MVS run on ZrCoZn in P-62m, (10-10) surface, 5.9 Å film finished: D(E) averaged from about 0.2 eV below to about 0.2 eV above E_F = 0.857 states/eV per atom
EAM (force field) run on Fe2Ni5 in R-3m finished: bulk modulus = 159 GPa
HSE06 run on Ni5PdC2 in C2 finished: D(E) averaged from about 0.4 eV below to about 0.4 eV above E_F = 0.350 states/eV per atom, energy relative to the composition-weighted average of Ni3C and Pd3C in their R-3c forms = 26.86 meV/atom
r2SCAN run on gadolinium chromate(V) (GdCrO4), (110)-cut slab, about 10 Å thick, with S for the outermost O finished: D(E) averaged from about 0.2 eV below to about 0.2 eV above E_F = 0.498 states/eV per atom, electron spin polarization in an energy window around E_F = 100 %, maximum site-projected spin moment = 6.764 μ_B